crystal  space group  functional  ΔH$_{f}$ [eV/atom]
CdAl4P4Se  R3m  MACE-MPA-0 (machine-learned potential)  -0.58
tetragonal In$_{5}$PtZr  P4/mmm  DFT-LDA  -0.33
tetragonal SrLi$_{2}$SiO$_{4}$  I-42m  MACE-MPA-0 (machine-learned potential)  -2.80
tetragonal MoWSi$_{4}$  P4/mmm  SCAN+rVV10  -0.38